formula & case & functional & remark & mean initial-state O 1s core-level shift (CLS) in binding energy vs. the same atoms without the defect [eV] \\
\hline
amorphous InGaZnO4 generated with a cooling rate of 3 K/ps & 12 O atoms (those within 4 Å of the defect) at interstitial H (charge -1; as H on metal; nearest metals In at 1.9 Å, In at 2.0 Å, Ga at 2.7 Å, Ga at 2.8 Å and Zn at 3.0 Å) & r2SCAN & not checked against measurements; a learned potential made the glass; usually not the lowest form at this charge; without the cell's charged background, about 0.2 eV higher per unit of positive charge & -0.15 \\